When Sc6PdP2Se3 in C2/m is calculated with r²SCAN, the average volume of scandium atoms by Bader partitioning is 11.1 Å^3, the average volume of palladium atoms by Bader partitioning is 29.1 Å^3, the average volume of phosphorus atoms by Bader partitioning is 27.6 Å^3 and the average volume of selenium atoms by Bader partitioning is 29.1 Å^3.

We ran r2SCAN+U on NpO9Rb3U2 in No. 164 and found that its Np 6d orbital occupancy per atom is 1.6, its VBM-referenced center of mass of the occupied Np 6d partial DOS is -3.65 eV, its Np 5f orbital occupancy per atom is 3.6, its VBM-referenced center of mass of the occupied Np 5f partial DOS is -1.66 eV, its O 2p orbital occupancy per atom is 4.7 and its VBM-referenced center of mass of the occupied O 2p partial DOS is -2.69 eV.

When Nb5Au2 in I4/mmm is calculated with r²SCAN, the maximum ρλ over the transport axes is 19.4 ×10⁻¹⁶ Ω m².

We ran r²SCAN on Rb2Zn3(P2O7)2 in P21 and found that its heat of formation is -2.3 eV per atom.

When GeLi3S8Sc3 in No. 166 is calculated with r²SCAN, the electron effective mass in the ab plane is 0.24 m₀ and the effective electron mass in the c direction is 0.75 m₀.

When La4Ni3Zn in No. 25 is calculated with r²SCAN, the hyperbolic bandwidth is 0.00 eV and the mean ε2 over 800–2500 nm (interband only, no Drude term) is 41.

We ran r2SCAN+rVV10 on In2Se5 in No. 87 and found that its electric field gradient (EFG) V_zz at indium nuclei is -5.69 ×10²¹ V/m², its EFG asymmetry (In) is 0.00, its magnitude of C_Q(In) is 106 MHz and its max. NQR freq. (In) is 17.7 MHz.

When MgO6Pa2 in No. 58 is calculated with HSE06, the computed VBM–CBM gap is 4.7 eV.

We ran r²SCAN on HfNiPTa in No. 11 (remark: metallic, and in good metals electrons carry most of the heat) and found that its K/μ is 1.84, its longitudinal elastic wave velocity (v_l) is 5.41 km/s, its v_t is 3.04 km/s, its Debye sound velocity v_D is 3.38 km/s, its Debye temperature (Θ_D) is 407 K and its amorphous limit of the lattice thermal conductivity is 1.0 W m-1 K-1.

When Al3C3Er in No. 194 is calculated with r²SCAN, the electron effective mass is 0.32 m₀.

When Cs2RbCd2Br7 in I4/mmm is calculated with r2SCAN+rVV10, the electron effective mass in the ab plane is 0.29 m₀ and the effective electron mass in the c direction is 1.6 m₀.

When AlCaLa in No. 194 is calculated with r²SCAN, the maximum ρλ over the transport axes is 278 ×10⁻¹⁶ Ω m².